When the reactant complex of the gas-phase protolysis Ir(acac)(cod) + (CH3)2NNH2 → Ir(CH3N(CH3)NH)(cod) + Hacac (singlet; Hacac: acetylacetone (enol), acac: acetylacetonate, cod: 1,5-cyclooctadiene) is calculated with ωB97X-D3(BJ), the S − S(separated reactants) at 298 K and 1 bar is -193.1 J/(mol K) and the q_Hirshfeld (first reactant fragment) is -0.15 e.